First-principles data

* vapor-phase elimination of atomic Cl from WCl5(NCO) to give WCl4(NCO): r²SCAN-D4//ωB97X-D3(BJ) (remark: not checked against measurements) BDE at 0 K 2.59 eV
* gas-phase electron-impact dissociative ionization SnH3(SH) + e⁻ → SH⁺ + SnH3 + 2e⁻: B2GP-PLYP-D3(BJ)//ωB97X-D3(BJ) (remark: not checked against measurements) thermodynamic energy threshold E_thr at 0 K 13.38 eV
* tetragonal (P42/nmc) HfO2 doped with Sn on 6.25% of the cation sites, plus uncompensated vacancies on 1.56% of the O sites, stress-free, one quasi-random Hf30Sn2O63 cell: r²SCAN+rVV10 (remark: the tetragonal cell is distorted, and is tetragonal only on average) Bader charge of Sn (average) 2.02 e, Bader charge of Hf (average) 2.73 e, Bader charge of O (average) -1.36 e
* a regular Al-O bond near the interface of amorphous Al2O3 on amorphous InGaZn4O7, 0.9 Å into the amorphous Al2O3 from interface 1, total charge 0, reaction: Al-O + H2 → Al-H + H-O: HISS + transition-state theory with a kT/h prefactor (remark: one path at one site in one model; the reactants have a lower arrangement; not checked against measurements) order of magnitude, log10(k/s⁻¹), of the forward rate with zero-point vibrational energy correction at 125 °C 0.2, order of magnitude, log10(k/s⁻¹), of the forward rate with zero-point vibrational energy correction at 400 °C 5.6
* carbon interstitial (C_i) in the vicinity of the SiO2–4H-SiC(11-20) interface, 0.9 Å into the 4H-SiC from interface 1, bonded to 1 C + 2 Si at charge +2, bonded to 1 C + 3 Si at charge -2: HISS (remark: one site in one model; a lower state of another sort isn't counted; the defect moves or rebonds away from this site; the same calculation in HSE06 missed its lab check) effective correlation energy U for defect charge q = +1 0.94 eV, effective correlation energy U for defect charge q = 0 3.32 eV
* bare Cu(100), ordered monolayer of the thiol C11H24S (R-SH → RS* + ½ H2, R = undecyl), 5.26 molecules per nm², 2 per cell: rev-vdW-DF2 (remark: not checked against measurements) substrate work function before coating 4.81 eV
* reaction MoH(NH3)Cp2* → MoH(NH2)Cp2* + H* on Mo/N-terminated β-Mo2N(001): rev-vdW-DF2 (remark: this method puts whole depositions too far uphill) reaction energy at infinite separation of the adsorbed species -0.80 eV
* amorphous InGaZnO_x (In/Ga/Zn molar ratio 1/1/2), O atom (bonded to 2 In and 2 Zn; 3.64 Å from the defect) at an O vacancy (charge 0; the missing O was bonded to 1 In and 3 Zn; nearest metals In at 1.6 Å, Zn at 1.8 Å, Zn at 2.3 Å, Zn at 2.4 Å and Ga at 3.6 Å): HSE06 on r²SCAN geometries (remark: such values missed their lab check; a learned potential made the glass) NQCC C_Q for ¹⁷O -3.48 MHz
* gas-phase reaction PtF2 → PtF + F: r²SCAN-D4//PBE0-D3(BJ) (remark: not checked against measurements; spin-orbit coupling is treated only roughly; the program warned about an electronic state) reaction enthalpy Δ_rH at T = 298 K 481.7 kJ/mol
* 3C-SiC:Al (F-43m, 1.56% of Si sites, [Al] = 7.6×10²⁰ cm⁻³), periodic array of neutral dopants, at the undoped r2SCAN lattice, no spin-orbit coupling: DFT (r2SCAN) (remark: the same calculation in HSE06 missed its lab check) calculated energy gap change due to doping, between the band edges of host character -0.030 eV
* gaseous Mo(NtBu)Me2, name: (tert-butylimido)dimethylmolybdenum: ωB97M-V//ωB97X-D3(BJ) weight of Mo-centered 4d orbitals in the vertical-ionization hole orbital 66 %, weight of Mo-centered 5s orbitals in the vertical-ionization hole orbital 20 %, weight of C-centered 2p orbitals in the vertical-ionization hole orbital 9 %, RMS radius of the orbital vacated by vertical ionization 1.5 Å
* BaF2(111), reaction Ba(CH3)* + F* → Ba vacancy + BaF(CH3)(g) at a top Ba atom (originally bonded to 7 F), 1.48 nm² cell: HSE06-D3(BJ)//r²SCAN+rVV10 (remark: not checked against measurements) energy cost of releasing the etch product from the surface into the gas phase 5.63 eV